formula  case  theory  shortest bond length from Cr to the ligand's carboxyl O [Å]  longest bond length from Cr to the ligand's carboxyl O [Å]  shortest bond length from Cr to water [Å]  longest bond length from Cr to water [Å]
aqueous [Cr(C2O4)(H2O)4]⁺  octahedral, quartet, ligand bound by 2 carboxyl O; ligand, in any protonation state: oxalate  B3LYP-D4/C-PCM with no outer waters  1.930  1.935  2.019  2.037